Calculated properties

amorphous indium gallium zinc oxide with an atomic ratio of In:Ga:Zn = 1:3:2, O atom (of a hydroxyl; neighbours Zn at 2.02 Å (which has 4 O), Ga at 2.14 Å (6 O), In at 2.28 Å (5 O); H at 0.972 Å; 0.97 Å from the defect) at interstitial H (charge +1; as a hydroxyl; nearest metals Zn at 2.4 Å, Zn at 2.5 Å, Ga at 2.6 Å, Zn at 2.7 Å and In at 2.7 Å), smeared by 1 eV, energy axis anchored to the peak position measured for ZnO by r²SCAN with a full core hole (remark: such values missed their lab check; a learned potential made the glass) -> onset of the O K-edge absorption (where the cross-section reaches 0.25 Mb) 533.21 eV, centroid of the O K-edge absorption (over 528 to 548 eV) 539.35 eV, peak energy of the O K-edge absorption (1st of 3 peaks) 536.9 eV, peak energy of the O K-edge absorption (2nd of 3 peaks) 540.0 eV, peak energy of the O K-edge absorption (3rd of 3 peaks) 543.8 eV
amorphous In-Ga oxide (In:Ga = 1:1), O atom (neighbours In at 2.05 Å (which has 5 O), In at 2.09 Å (6 O), In at 2.09 Å (6 O)), defect-free, quenched sample 2, rearranged to a lower form, 1 eV broadening, energy scale calibrated to ZnO's measured peak by LAK with a full core hole on r²SCAN geometries (remark: such values missed their lab check; a learned potential made the glass) -> onset of the O K-edge absorption (where the cross-section reaches 0.25 Mb) 531.23 eV, centroid of the O K-edge absorption (over 528 to 548 eV) 538.24 eV, peak energy of the O K-edge absorption (1st of 3 peaks) 533.2 eV, peak energy of the O K-edge absorption (2nd of 3 peaks) 537.1 eV, peak energy of the O K-edge absorption (3rd of 3 peaks) 539.9 eV
amorphous In-Ga-Zn oxide (In:Ga:Zn = 5:1:3), O atom (neighbours In at 2.03 Å (which has 6 O), In at 2.08 Å (6 O), Zn at 2.11 Å (5 O), In at 2.27 Å (6 O)), defect-free, quenched sample 2, 1 eV broadening, energy scale calibrated to ZnO's measured peak by LAK with a full core hole on r²SCAN geometries (remark: such values missed their lab check; a learned potential made the glass) -> onset of the O K-edge absorption (where the cross-section reaches 0.25 Mb) 531.50 eV, centroid of the O K-edge absorption (over 528 to 548 eV) 538.50 eV, peak energy of the O K-edge absorption (1st of 4 peaks) 533.2 eV, peak energy of the O K-edge absorption (2nd of 4 peaks) 535.8 eV, peak energy of the O K-edge absorption (3rd of 4 peaks) 539.6 eV, peak energy of the O K-edge absorption (4th of 4 peaks) 542.4 eV
amorphous In-Ga-Zn oxide (In:Ga:Zn = 4:2:3), O atom (neighbours In at 2.16 Å (which has 5 O), In at 2.27 Å (5 O), In at 2.29 Å (6 O), In at 2.38 Å (6 O); 2.02 Å from the defect) at an O vacancy (charge +2; the missing O was bonded to 3 In and 1 Ga; nearest metals In at 2.0 Å, In at 2.4 Å, In at 2.7 Å, Ga at 2.9 Å and In at 3.2 Å), 1 eV broadening, energy scale calibrated to ZnO's measured peak by r²SCAN with a full core hole (remark: such values missed their lab check; a learned potential made the glass) -> onset of the O K-edge absorption (where the cross-section reaches 0.25 Mb) 531.23 eV, centroid of the O K-edge absorption (over 528 to 548 eV) 537.91 eV, peak energy of the O K-edge absorption (1st of 2 peaks) 532.9 eV, peak energy of the O K-edge absorption (2nd of 2 peaks) 537.8 eV
amorphous InGaZnO₄ quenched at 270 K/ps, O atom (neighbours Ga at 1.83 Å (which has 4 O), Zn at 1.93 Å (4 O), In at 2.10 Å (5 O)), defect-free quenched configuration #1, spectral broadening 1 eV, measured ZnO peak used as the energy calibration standard by r²SCAN with a full core hole (remark: such values missed their lab check; a learned potential made the glass) -> onset of the O K-edge absorption (where the cross-section reaches 0.25 Mb) 531.95 eV, centroid of the O K-edge absorption (over 528 to 548 eV) 538.39 eV, peak energy of the O K-edge absorption (1st of 2 peaks) 534.8 eV, peak energy of the O K-edge absorption (2nd of 2 peaks) 538.3 eV
non-crystalline In₂O₃, O atom (neighbours In at 2.12 Å (which has 5 O), In at 2.15 Å (6 O), In at 2.19 Å (5 O), In at 2.20 Å (5 O)), defect-free quenched configuration #4, spectral broadening 1 eV, measured ZnO peak used as the energy calibration standard by LAK with a full core hole on r²SCAN geometries (remark: such values missed their lab check; a learned potential made the glass) -> onset of the O K-edge absorption (where the cross-section reaches 0.25 Mb) 531.83 eV, centroid of the O K-edge absorption (over 528 to 548 eV) 538.54 eV, peak energy of the O K-edge absorption (1st of 2 peaks) 533.6 eV, peak energy of the O K-edge absorption (2nd of 2 peaks) 539.0 eV
amorphous indium gallium zinc oxide with an atomic ratio of In:Ga:Zn = 3:1:1, mean spectrum of 8 random O atoms, defect-free quenched configuration #3, spectral broadening 1 eV, measured ZnO peak used as the energy calibration standard by LAK with a full core hole on r²SCAN geometries (remark: such values missed their lab check; a learned potential made the glass) -> onset of the O K-edge absorption (where the cross-section reaches 0.25 Mb) 531.84 eV, centroid of the O K-edge absorption (over 528 to 548 eV) 538.46 eV, peak energy of the O K-edge absorption (1st of 2 peaks) 533.6 eV, peak energy of the O K-edge absorption (2nd of 2 peaks) 538.5 eV
amorphous indium gallium zinc oxide with an atomic ratio of In:Ga:Zn = 1:3:6, mean spectrum of 8 random O atoms, defect-free quenched configuration #3, spectral broadening 1 eV, measured ZnO peak used as the energy calibration standard by r²SCAN with half a core hole (remark: such values missed their lab check; a learned potential made the glass) -> onset of the O K-edge absorption (where the cross-section reaches 0.25 Mb) 532.28 eV, centroid of the O K-edge absorption (over 528 to 548 eV) 539.00 eV, peak energy of the O K-edge absorption (1st of 2 peaks) 535.1 eV, peak energy of the O K-edge absorption (2nd of 2 peaks) 537.7 eV
amorphous In-Ga-Zn oxide (In:Ga:Zn = 2:1:1), O atom (neighbours Ga at 1.82 Å (which has 4 O), In at 2.11 Å (5 O), In at 2.23 Å (6 O)), defect-free, quenched sample 1, 1 eV broadening, energy scale calibrated to ZnO's measured peak by LAK with a full core hole on r²SCAN geometries (remark: such values missed their lab check; a learned potential made the glass) -> onset of the O K-edge absorption (where the cross-section reaches 0.25 Mb) 531.81 eV, centroid of the O K-edge absorption (over 528 to 548 eV) 538.33 eV, peak energy of the O K-edge absorption (1st of 2 peaks) 534.0 eV, peak energy of the O K-edge absorption (2nd of 2 peaks) 536.7 eV
amorphous indium-zinc oxide (1:3 In:Zn), O atom (neighbours Zn at 1.95 Å (which has 4 O), Zn at 2.07 Å (4 O), Zn at 2.08 Å (4 O), In at 2.11 Å (5 O); 2.44 Å from the defect) at an O vacancy (charge 0; the missing O was bonded to 3 In and 1 Zn; nearest metals In at 2.0 Å, In at 2.0 Å, In at 2.7 Å, Zn at 2.7 Å and Zn at 2.9 Å), smeared by 1 eV, energy axis anchored to the peak position measured for ZnO by r²SCAN with a full core hole (remark: such values missed their lab check; a learned potential made the glass; it may ionize in a larger cell) -> onset of the O K-edge absorption (where the cross-section reaches 0.25 Mb) 532.00 eV, centroid of the O K-edge absorption (over 528 to 548 eV) 538.23 eV, peak energy of the O K-edge absorption (1st of 2 peaks) 534.2 eV, peak energy of the O K-edge absorption (2nd of 2 peaks) 546.3 eV
amorphous indium gallium zinc oxide with an atomic ratio of In:Ga:Zn = 2:2:1, O atom (neighbours Zn at 1.91 Å (which has 4 O), Zn at 1.98 Å (3 O), In at 2.11 Å (6 O)), defect-free quenched configuration #3, spectral broadening 1 eV, measured ZnO peak used as the energy calibration standard by r²SCAN with a full core hole (remark: such values missed their lab check; a learned potential made the glass) -> onset of the O K-edge absorption (where the cross-section reaches 0.25 Mb) 531.30 eV, centroid of the O K-edge absorption (over 528 to 548 eV) 538.36 eV, peak energy of the O K-edge absorption (1st of 3 peaks) 533.3 eV, peak energy of the O K-edge absorption (2nd of 3 peaks) 536.8 eV, peak energy of the O K-edge absorption (3rd of 3 peaks) 544.1 eV
amorphous indium gallium zinc oxide with an atomic ratio of In:Ga:Zn = 10:1:1, mean spectrum of 8 random O atoms, defect-free quenched configuration #2, spectral broadening 1 eV, measured ZnO peak used as the energy calibration standard by r²SCAN with half a core hole (remark: such values missed their lab check; a learned potential made the glass) -> onset of the O K-edge absorption (where the cross-section reaches 0.25 Mb) 531.28 eV, centroid of the O K-edge absorption (over 528 to 548 eV) 538.34 eV, peak energy of the O K-edge absorption (1st of 2 peaks) 533.7 eV, peak energy of the O K-edge absorption (2nd of 2 peaks) 537.9 eV
amorphous indium gallium zinc oxide with an atomic ratio of In:Ga:Zn = 1:2:1, O atom (neighbours Ga at 1.84 Å (which has 4 O), In at 2.14 Å (4 O), In at 2.26 Å (5 O)), defect-free quenched configuration #2, spectral broadening 1 eV, measured ZnO peak used as the energy calibration standard by r²SCAN with half a core hole (remark: such values missed their lab check; a learned potential made the glass) -> onset of the O K-edge absorption (where the cross-section reaches 0.25 Mb) 532.12 eV, centroid of the O K-edge absorption (over 528 to 548 eV) 538.41 eV, peak energy of the O K-edge absorption (1st of 2 peaks) 533.5 eV, peak energy of the O K-edge absorption (2nd of 2 peaks) 537.9 eV
amorphous indium-zinc oxide (1:1 In:Zn), O atom (neighbours Zn at 2.16 Å (which has 4 O), Zn at 2.27 Å (4 O), In at 2.30 Å (5 O), In at 2.35 Å (6 O), In at 2.40 Å (6 O)), defect-free quenched configuration #4, spectral broadening 1 eV, measured ZnO peak used as the energy calibration standard by r²SCAN with a full core hole (remark: such values missed their lab check; a learned potential made the glass) -> onset of the O K-edge absorption (where the cross-section reaches 0.25 Mb) 531.15 eV, centroid of the O K-edge absorption (over 528 to 548 eV) 537.48 eV, peak energy of the O K-edge absorption (1st of 2 peaks) 532.7 eV, peak energy of the O K-edge absorption (2nd of 2 peaks) 536.8 eV
amorphous indium gallium zinc oxide with an atomic ratio of In:Ga:Zn = 5:1:6, O atom (neighbours Zn at 1.94 Å (which has 5 O), In at 2.04 Å (6 O), In at 2.18 Å (4 O); 3.98 Å from the defect) at an O vacancy (charge 0; the missing O was bonded to 2 In, 1 Ga and 1 Zn; nearest metals Ga at 1.6 Å, In at 1.8 Å, Zn at 2.3 Å, In at 2.7 Å and In at 3.5 Å), smeared by 1 eV, energy axis anchored to the peak position measured for ZnO by r²SCAN with a full core hole (remark: such values missed their lab check; a learned potential made the glass) -> onset of the O K-edge absorption (where the cross-section reaches 0.25 Mb) 531.04 eV, centroid of the O K-edge absorption (over 528 to 548 eV) 538.40 eV, peak energy of the O K-edge absorption (1st of 4 peaks) 532.7 eV, peak energy of the O K-edge absorption (2nd of 4 peaks) 534.2 eV, peak energy of the O K-edge absorption (3rd of 4 peaks) 541.0 eV, peak energy of the O K-edge absorption (4th of 4 peaks) 544.0 eV
amorphous indium gallium zinc oxide with an atomic ratio of In:Ga:Zn = 2:1:2, O atom (neighbours Ga at 1.86 Å (which has 4 O), Ga at 1.92 Å (5 O), Zn at 1.97 Å (4 O)), defect-free quenched configuration #1, spectral broadening 1 eV, measured ZnO peak used as the energy calibration standard by LAK with a full core hole on r²SCAN geometries (remark: such values missed their lab check; a learned potential made the glass) -> onset of the O K-edge absorption (where the cross-section reaches 0.25 Mb) 532.55 eV, centroid of the O K-edge absorption (over 528 to 548 eV) 538.66 eV, peak energy of the O K-edge absorption (the only peak) 535.4 eV
amorphous indium-gallium oxide (3:1 In:Ga), O atom (neighbours Ga at 1.91 Å (which has 5 O), In at 2.09 Å (5 O), In at 2.35 Å (6 O), In at 2.40 Å (6 O); 2.88 Å from the defect) at an O vacancy (charge +2; the missing O was bonded to 2 In and 1 Ga; nearest metals In at 2.1 Å, Ga at 2.4 Å, In at 2.8 Å, In at 3.1 Å and In at 3.5 Å), smeared by 1 eV, energy axis anchored to the peak position measured for ZnO by r²SCAN with a full core hole (remark: such values missed their lab check; a learned potential made the glass; includes a lasting rearrangement of the glass) -> onset of the O K-edge absorption (where the cross-section reaches 0.25 Mb) 531.74 eV, centroid of the O K-edge absorption (over 528 to 548 eV) 538.32 eV, peak energy of the O K-edge absorption (1st of 5 peaks) 533.5 eV, peak energy of the O K-edge absorption (2nd of 5 peaks) 535.2 eV, peak energy of the O K-edge absorption (3rd of 5 peaks) 538.5 eV, peak energy of the O K-edge absorption (4th of 5 peaks) 541.9 eV
amorphous indium gallium zinc oxide with an atomic ratio of In:Ga:Zn = 4:1:1, O atom (neighbours Zn at 1.92 Å (which has 4 O), In at 2.16 Å (6 O), In at 2.17 Å (6 O), In at 2.24 Å (5 O)), defect-free quenched configuration #4, spectral broadening 1 eV, measured ZnO peak used as the energy calibration standard by r²SCAN with a full core hole (remark: such values missed their lab check; a learned potential made the glass) -> onset of the O K-edge absorption (where the cross-section reaches 0.25 Mb) 532.15 eV, centroid of the O K-edge absorption (over 528 to 548 eV) 538.14 eV, peak energy of the O K-edge absorption (1st of 3 peaks) 533.6 eV, peak energy of the O K-edge absorption (2nd of 3 peaks) 536.5 eV, peak energy of the O K-edge absorption (3rd of 3 peaks) 538.2 eV